{"compound": "hydroxylated m-HfO₂(1̄11) slab with 2.3 singly coordinated and 2.3 bridge-bonded OH groups per nm² of surface", "system": "surface O atom (bonded to 2 Hf, and to Zr of the adsorbate; 0.6 Å below the adsorbate-free surface's top heavy atom) beside the adsorbed product of the step O-H* + ZrCl4 → O-ZrCl3* + HCl, adsorbate coverage of 0.76 per nm²", "method": "r2SCAN+rVV10", "remark": "the product may have lower forms", "shortest bond length O-Hf [Å]": 2.12, "longest bond length O-Hf [Å]": 2.27, "bond length O-Zr (to the adsorbate) [Å]": 2.00}